First-principles data

compound; space group; method; result
monoclinic Rb3Cu2CoF9; Cm, No. 8; r2SCAN+U; "hole effective mass at 27° from [10−1] 2.1 m_e; hole effective mass along [010] 4.1 m_e; hole effective mass at 7° from [101] 4.4 m_e"
monoclinic ZrSnGe2O7; C2, No. 5; r2SCAN; "hole effective mass at 4° from [101] 1.2 m_e; hole effective mass along [010] 3.6 m_e; hole effective mass at 18° from [10−1] 8.3 m_e"
6H-B Ba3NiSb2O9; -; r2SCAN+U; in-plane (ab) hole effective mass 1.9 m_e
RbLiLa2S4; Cmcm; r2SCAN+rVV10; "c-axis hole mass mh,c 0.85 m_e; hole effective mass along the a axis 3.0 m_e; hole effective mass along [010] 5.2 m_e"
monoclinic C14H8O3; C2/c, No. 15; r2SCAN+rVV10; "hole effective mass at 23° from [101] 5.6 m_e; hole effective mass at 15° from [10−1] 6.3 m_e; hole effective mass along [010] 11 m_e"
K2SrNpS4; P2/m; r2SCAN+rVV10; "hole effective mass along the a axis 0.96 m_e; hole effective mass along [010] 5.0 m_e; effective hole mass along the ab-plane normal 13 m_e"
hexagonal Sc2(SeO3)3; P6_3/m, No. 176; r2SCAN; "in-plane (ab) hole effective mass 5.2 m_e; c-axis hole mass mh,c 20 m_e"
triclinic C12H11BrN2O; P-1, No. 2; r2SCAN+rVV10; "hole mass 17° off the (010) normal 2.8 m_e; mh* (20° from c) 13 m_e; effective mass of holes at 10° to the a-axis 47 m_e"
monoclinic Rb2(PF6)F2; C2/m, No. 12; r2SCAN; c-axis hole mass mh,c 39 m_e
K8P2Po; Immm; r2SCAN+rVV10; "hole effective mass along the a axis 2.2 m_e; c-axis hole mass mh,c 17 m_e; hole effective mass along [010] 18 m_e"
MnZrO3; R3c; r2SCAN+U; "in-plane (ab) hole effective mass 12 m_e; c-axis hole mass mh,c 3.7 m_e"
orthorhombic FeSeO4; Pnma, No. 62; r2SCAN+U; "c-axis hole mass mh,c 18 m_e; hole effective mass along [010] 32 m_e; hole effective mass along the a axis 49 m_e"
monoclinic GaAlS2; C2/c, No. 15; r2SCAN+rVV10; "hole effective mass at 10° from the normal to the ab plane 0.42 m_e; effective mass of holes at 10° to the a-axis 0.97 m_e; hole effective mass along [010] 1.4 m_e"
rhombohedral Cs4Mg3CdF12; R-3m, No. 166; r2SCAN; in-plane (ab) hole effective mass 13 m_e
triclinic C3H4LiN7O; P-1, No. 2; r2SCAN+rVV10; hole effective mass along the a axis 1.5 m_e
C4H9Br2NO2; P212121; r2SCAN+rVV10; "c-axis hole mass mh,c 17 m_e; hole effective mass along the a axis 27 m_e; hole effective mass along [010] 41 m_e"